crystal	space group	case	functional	remark	result	experiment
hexagonal NbMoN$_{2}$ (11-20)	No. 187	8.7 Å thick	DFT (r2SCAN)	-	calculated bandgap 0.00 eV	-
CrAsS$_{4}$	-	two-dimensional structure	hybrid DFT (HSE06)	not the ground state	calculated bandgap 1.65 eV	-
β-HfNBr	R-3m	sheet, 2 layers	DFT (LDA)	-	calculated min. direct gap 2.319 eV	-
SbPbAsO6	P312	-	DFT (PBE)	without LO-TO splitting	highest-frequency Γ mode without LO–TO splitting 647 cm⁻¹	-
SnSi4C3Ge2	P3m1	neutral Ge vacancy (4-fold site), 30-atom cell	DFT (r2SCAN)	-	average outward displacement of the defect's nearest neighbors -0.375 Å; maximum host-atom displacement 0.446 Å	-
orthorhombic LaYO$_{2}$I$_{2}$	No. 74	-	r2SCAN+D3(BJ)	-	formation enthalpy -3.19 eV atom⁻¹	-
BiSeCl	Pnma	(001) surface, 11.7 Å film	DFT (PBE)	-	ionization energy 6.05 eV	-
orthorhombic ordered HgS$_{0.5}$Se$_{0.5}$ (110)	No. 26	11.0 Å thick	DFT (PBEsol)	-	ionization energy 5.39 eV	-
AgSiF6	P-1	sheet, 1 layer	vdW-DF-cx	-	average DOS within approximately ±0.2 eV of the Fermi level 0.663 states/eV per atom	-
beta-gallium oxide (100)	-	11.9 Å thick	MACE-MPA-0+D3(BJ) (machine-learned potential)	-	surface formation energy 0.73 J/m^2	-
cubic Ru$_{3}$Sb	No. 221	neutral antimony-on-ruthenium antisite defect, supercell size: 32 atoms	DFT (PBEsol)	-	average DOS within approximately ±0.4 eV of the Fermi level 1.351 states/eV per atom	-
hexagonal TaWS$_{4}$	No. 187	neutral tungsten-on-tantalum antisite defect, supercell size: 24 atoms	DFT (LDA)	-	average DOS within approximately ±0.4 eV of the Fermi level 0.274 states/eV per atom	-
tetragonal PtAu	No. 123	-	DFT (PBE)	-	average DOS within approximately ±0.2 eV of the Fermi level 1.036 states/eV per atom	-
trigonal Sb$_{2}$STe$_{2}$	No. 156	neutral vacancy on the tellurium sublattice (site 2 of 6), supercell size: 45 atoms	PBE+D3(BJ)	-	calculated highest occupied to lowest unoccupied eigenvalue gap 0.022 eV	-
monoclinic Zr$_{2}$WTiSe$_{8}$	No. 12	two-dimensional structure, 1L	rev-vdW-DF2	-	avg. NN distance r$_{NN}$ 2.592 Å; thickness excluding van der Waals radii 3.296 Å; unit cell dimension a 7.160 Å; unit-cell parameter b 12.41 Å	-
cubic RuPtAl$_{2}$	No. 225	gallium-for-aluminum substitution, 12.5% Ga-doped	DFT (PBEsol)	-	average DOS within approximately ±0.4 eV of the Fermi level 0.347 states/eV per atom	-
rhombohedral antimony trisulfide (Sb$_{2}$S$_{3}$)	No. 166	chlorine-for-sulfur substitution (3-fold site), 1 out of 21	DFT (LDA)	-	substitutional energy -0.21 eV	-
rock-salt NbC	Fm-3m	(001) surface, 17.9 Å film	DFT (PBEsol)	-	electron work function 3.81 eV	NbC (Fm-3m): work function = 3.8 eV
alpha-PbO2-type GeO2	Pbcn	(001) surface, 7.2 Å film	DFT (PBEsol)	doubtful	surface formation energy 1.49 J/m^2	-
SnGeSi	P3m1	Tl substituting for Sn (next to 4 Ge), 1 in 8	DFT (LDA)	-	average DOS within approximately ±0.4 eV of the Fermi level 0.146 states/eV per atom	-
Hg5ZnSe3Te3	Cm	-	Stillinger-Weber (force field)	-	K$_{0}$ 50 GPa	-
monoclinic WMoSe$_{2}$Te$_{2}$	No. 6	-	rev-vdW-DF2	-	calculated bandgap 0.89 eV	-
L10 NiFe	P4/mmm	(110) surface, 8.7 Å film	DFT (PBE)	-	electron work function 4.26 eV	-
θ-Al$_{2}$Cu (100)	-	5.9 Å thick	PW91	-	average DOS within approximately ±0.2 eV of the Fermi level 0.394 states/eV per atom	-